Computed values

crystal & symmetry & case & functional & remark & surface energy γ [J m-2] \\
\hline
As$_3$B$_2$In$_2$P & Cm & (010)-oriented surface, 3.7 Å film & DFT (r2SCAN) & - & 0.22 \\
TaRuAu & I4mm & (110) surface, 7.0 Å film & PET-OMAD-S (machine-learned potential) & - & 1.93 \\
Al$_4$AuSc$_5$ & P4/mmm & (110)-oriented surface, 9.5 Å film & hybrid DFT (HSE06) & doubtful: it includes the strain energy of another functional's geometry & 1.33 \\
MgZrPdZn & F-43m & (110) surface, 18.3 Å film & vdW-DF-cx & doubtful: it includes the strain energy of another functional's geometry & 1.69 \\
Ca$_3$Cu$_4$Sr & P3m1 & (11$\bar{2}$0)-oriented surface, 8.3 Å film & SevenNet-l3i5 (machine-learned potential) & - & 0.45 \\
Co$_4$TaTi$_5$ & P4/mmm & (110)-oriented surface, 8.3 Å film & DFT (r2SCAN) & doubtful & 2.27 \\
FeSbZr & P6$_3$mc & (11$\bar{2}$0)-oriented surface, 10.8 Å film & PET-OMat-S (machine-learned potential) & - & 1.38 \\
LaAuAs & P63/mmc & (11-20) surface, 6.6 Å film & SevenNet-l3i5 (machine-learned potential) & - & 0.69 \\
CuP$_2$ & P2$_1$/c & (001)-oriented surface, 6.9 Å film & DFT (PBEsol) & - & 1.36 \\
Al$_2$LuNi & Cmcm & (001)-oriented surface, 13.5 Å film & DFT (LDA) & doubtful: it includes the strain energy of another functional's geometry & 2.07 \\
Ti2V2Ir & I4/mmm & (110) surface, 8.6 Å film & DFT (r2SCAN) & - & 2.39 \\
La$_2$NiSn$_4$ & Amm2 & (010)-oriented surface, 6.8 Å film & DFT (r2SCAN) & - & 1.10 \\
Pd2AuZn6 & P-62m & (10-10) surface, 12.7 Å film & DFT (PBEsol) & - & 1.31 \\
Cl$_2$F$_4$Rb$_2$W & C2/m & (010)-oriented surface, 12.3 Å film & PET-MAD-S 1.6 (machine-learned potential) & - & 0.37 \\
BRbS$_2$ & R$\bar{3}$c & (10$\bar{1}$1)-oriented surface, 11.2 Å film & DFT (PBEsol) & - & 0.16 \\
monoclinic wolframite NbO$_4$Sc & - & (110)-oriented surface, 11.0 Å film & HSE12s & doubtful: it includes the strain energy of another functional's geometry & 1.54 \\